Calculations on Sr2PdAu3 (Pmm2) with DFT (r2SCAN) yield a V_zz(Pd) of 5.80 ×10²¹ V/m², a Pd-site field-gradient asymmetry parameter of 0.01, a Pd NQCC (absolute value) of 92.5 MHz and a position of the highest-frequency peak in the palladium NQR spectrum of 27.8 MHz.
Calculations on I (Immm) with r2SCAN+rVV10 yield a n(I 5p) per atom summed over filled states of 5.0 and a normalized first moment of the occupied I 5p projected density of states about E_F of -2.05 eV.
With DFT (r2SCAN), we obtain for ordered Ag2Te0.5S0.5 (Imma) a solar absorptance of an opaque sample of 66 %, a T_vis of a 10 nm film of 53 %, a spectral width of the hyperbolic regime of 0.00 eV and a ⟨ε_2^inter⟩ (800–2500 nm) of 7.6.
With DFT (r2SCAN), we obtain for Zr2TaC3 (I4/mmm) a bulk resistivity times mean free path along the axis where the product is largest of 13.9 ×10⁻¹⁶ Ω m².
Calculations on CmIBr2 (C2/m) with hybrid DFT (HSE06) yield a calculated energy gap of 4.19 eV.
With DFT (r2SCAN), we obtain for BaIn2O4 (Fd-3m) a V_zz(Ba) of 0.00 ×10²¹ V/m², a V_zz(In) of -9.68 ×10²¹ V/m², an In-site field-gradient asymmetry parameter of 0.00, an In NQCC (absolute value) of 181 MHz, a position of the highest-frequency peak in the indium NQR spectrum of 30.1 MHz and a V_zz(O) of -6.81 ×10²¹ V/m².
With r2SCAN+rVV10, we obtain for the 119Sn Mössbauer spectrum of ZrSnBi (P4/nmm) a chemical isomer shift of tin relative to SnO2 or CaSnO3 of 1.86 mm/s, a QS(Sn) of 1.69 mm/s, a V_zz(Sn) of -20.3 ×10²¹ V/m² and a Sn-site field-gradient asymmetry parameter of 0.00.
With DFT (r2SCAN), we obtain for Ca2LaAl9 (R-3m) a ⟨V_Bader⟩(Ca) of 14.6 Å³, a ⟨V_Bader⟩(La) of 23.9 Å³ and a ⟨V_Bader⟩(Al) of 21.4 Å³.
Calculations on Ti4MoCo (Cmmm) with DFT (r2SCAN) yield a spontaneous magnetization of 0.40 T and a spin polarisation P(E_F) of 10 %.
With r2SCAN+rVV10, we obtain for BaLa2In2Se7 (Pbam) a bulk modulus B_0 of 53 GPa.
With DFT (r2SCAN), we obtain for Y2NiPd (Pmc21) a V_zz(Ni) of -2.72 ×10²¹ V/m², a Ni-site field-gradient asymmetry parameter of 0.61, a Ni NQCC (absolute value) of 10.7 MHz, a position of the highest-frequency peak in the nickel NQR spectrum of 5.65 MHz, a V_zz(Pd) of -8.14 ×10²¹ V/m² and a Pd-site field-gradient asymmetry parameter of 0.63.
Calculations on Na2AcCrH8 (P-3m1) with DFT (r2SCAN) yield a ⟨V_Bader⟩(Na) of 8.5 Å³, a ⟨V_Bader⟩(Ac) of 25.8 Å³, a ⟨V_Bader⟩(Cr) of 10.6 Å³ and a ⟨V_Bader⟩(H) of 10.7 Å³.
With DFT (r2SCAN), we obtain for CaAl2B28 (P1) an electron density-of-states effective mass of 1.2 mₑ, an effective density of states for electrons at T = 300 K of 3.5e+19 per cm³, an E_CB2 − E_CB1 of 0.81 eV, a m_h* of 1.2 mₑ, a density-of-states mass m_d* for holes of 2.1 mₑ and an effective density of states at the valence band edge at 300 K of 7.7e+19 per cm³.
Calculations on TiBi (P4/nmm) with r2SCAN+rVV10 yield a bulk resistivity times mean free path along the axis where the product is largest of 72.6 ×10⁻¹⁶ Ω m².
With DFT (r2SCAN), we obtain for V4W2Al3C3 (C2/c) a real part ε_1 of the complex permittivity for 633 nm light of 3.4 and an imaginary part of the dielectric function at 633 nm of 14.
Calculations on Sc4Pd2CuGa (R-3m) with DFT (r2SCAN) yield an average Bader charge of Sc of 1.54 e, an average Bader charge of Pd of -1.82 e, an average Bader charge of Cu of -1.28 e and an average Bader charge of Ga of -1.25 e.